Computed values

Task: estimate the r²SCAN linear response result for MnFeGaS₄ (space group I4̄) (transition: Curie).
Answer: MFA Curie temperature from linear-response Jij 889 K, Weiss temperature from linear-response exchange parameters -967 K and linear-response magnon bandwidth W 109 meV